{"compound": "NbSiC₂", "space_group": "P3m1, No. 156", "method": "GGA-PBE", "DOS near E_F (about ±0.2 eV) [states/eV per atom]": 0.596, "mean Fermi velocity ⟨v_F⟩ [10⁵ m/s]": 2.981}